Calculated properties

| formula | symmetry | method | shortest Ti–Au distance [Å] | shortest Ti–Sb distance [Å] |
|---|---|---|---|---|
| Ti$_{6}$AuSb$_{2}$ | #189 | DFT-r2SCAN | 2.58 | 2.77 |